crystal  case  theory  remark  result
missing O atom with H added, near the boundary of amorphous SiO2 on amorphous InGaZnO4 (model 2)  6.6 Å into the a-InGaZnO4 from interface 1  HSE06 hybrid DFT  one site in one model; a nearby site is lower; a lower state of another sort isn't counted; a lower structure may be missing; the passivant doesn't stay bonded at the defect; includes a wider rearrangement of the stack; its depth differs with its charge; not checked against measurements  energy change on passivation, atoms exchanged with H2 molecules, Fermi level at midgap of amorphous InGaZnO4 (negative if exothermic) -3.51 eV
an O vacancy with added 2 H near the interface of amorphous Al2O3 on amorphous InGaZnO4  2.4 Å into the amorphous InGaZnO4 from interface 1  r2SCAN meta-GGA  one site in one model; a nearby site is lower; a lower state of another sort isn't counted; a lower structure may be missing; the passivant doesn't stay bonded at the defect; includes a wider rearrangement of the stack; not checked against measurements  energy change on passivation, atoms exchanged with H2 molecules, Fermi level at midgap of amorphous InGaZnO4 (negative if exothermic) -2.59 eV
substitutional iron on the indium site with additional hydrogen in the vicinity of the amorphous Al2O3/bixbyite In2O3(001) interface  3.7 Å from interface 1, on the bixbyite In2O3 side  r2SCAN meta-GGA  one site in one model; not checked against measurements  defect passivation energy for atom exchange with H2 molecules at a mid-gap Fermi level in bixbyite-type In2O3 (negative when exothermic) -1.21 eV
tungsten substituting for indium together with added hydrogen near the amorphous Al2O3/amorphous In3GaZn2O8 interface  2.5 Å into the a-In3GaZn2O8 from interface 1  r2SCAN meta-GGA  one site in one model; includes a wider rearrangement of the stack; its depth differs with its charge; not checked against measurements  energy change on passivation, atoms exchanged with H2 molecules, Fermi level at midgap of amorphous In3GaZn2O8 (negative if exothermic) -2.31 eV